First-principles data

compound	space group	method	theoretical bandgap [eV]	experiment
monoclinic Hf1 Na2 S3	C2/m	HSE06	3.0	-
alpha-quartz SiO2	P3221	DD-r²SCANH	10.6	band gap = 9.0 eV (quartz, approximate)
triclinic Hg2 In1 K1 O4	P-1	r2SCAN	1.7	-
orthorhombic Ca1 F5 Li3	Cmcm	r2SCAN	8.0	-
orthorhombic Ba1 Ge1 Mn4 Se3	Amm2	r2SCAN	0.4	-
orthorhombic MnUO₄ (manganese monouranate)	Cmmm	r²SCAN+U	0.7	-
orthorhombic Cl6 Hg2 K1 Na1	Pmn2₁	HSE06	3.8	-
tetragonal Br1 Ce2 O1	I-4m2	HSE06	0.0	-
monoclinic Cs1 Ir1 O8 P2	C2/m	HSE06	1.5	-
stannite CZSiS	-	HSEsol	2.6	Cu2ZnSiS4 (orthorhombic, wurtzite-derived, Pmn21): band gap = 3.04 eV
tetragonal Tc1 Ti2	P4/mmm	r2SCAN	0.0	-
MgPtF6	R-3	HSE06	4.7	-